[HSE06 hybrid DFT] AlB₂P₂As (space group #5), (100)-oriented surface, 15.4 Å film: CBM depth below vacuum = 4.17 eV
[r2SCAN+SOC] BaZnP (space group C2/m), (100) surface, 11.4 Å film: CBM depth below vacuum = 2.85 eV
[DFT (PBEsol)] Pb₅SSe₂Te₂ (space group #107), (010)-oriented surface, 9.3 Å film: CBM depth below vacuum = 3.86 eV
[HSEsol] InSbSe₃, 2D sheet: CBM depth below vacuum = 4.74 eV
[HSEsol] MgCd3Zn2S6, (10-10) film, about 12 Å thick ({11-20} on the underlying hexagonal axes), with Te for the outermost S: CBM depth below vacuum = 3.53 eV
[HSE06 hybrid DFT] ullmannite-type IrSbS, (001)-oriented surface, 15.1 Å film: CBM depth below vacuum = 4.29 eV
[HSE06 hybrid DFT] Zn₂HgMgTe₄ (space group #156), (112̄0)-oriented surface, 11.0 Å film: CBM depth below vacuum = 3.51 eV
[HSEsol] Ga₄TeSeS₂, As substitutional on Se in a sheet, 1 in 4 (remark: doubtful): CBM depth below vacuum = 5.15 eV
[HSE06 hybrid DFT] K₄OBr₂ (space group #139), (100)-oriented surface, 12.8 Å film: CBM depth below vacuum = 1.35 eV
[HISS] LaSbO4 (space group C2/c), (001) surface, 4.1 Å film: CBM depth below vacuum = 2.44 eV
[r2SCAN meta-GGA] InBi₃S₆ (space group #11), (010)-oriented surface, 6.0 Å film: CBM depth below vacuum = 4.28 eV
[r2SCAN meta-GGA] Cd2SSe (space group Pmmn), (001) surface, 7.8 Å film: CBM depth below vacuum = 4.83 eV
[DFT (PBEsol)] K2MgGeS4 (space group I-42m), (100) surface, 11.4 Å film: CBM depth below vacuum = 3.25 eV
[DFT (PBEsol)] SrAlSiH (space group P3m1), (11-20) surface, 16.8 Å film: CBM depth below vacuum = 3.57 eV
[HSE06 hybrid DFT] In3Al2Sb5 (space group I-4m2), (100) surface, 4.5 Å film: CBM depth below vacuum = 3.61 eV
[SG4] InBiS₃ (space group #62), (001)-oriented surface, 13.0 Å film: CBM depth below vacuum = 4.02 eV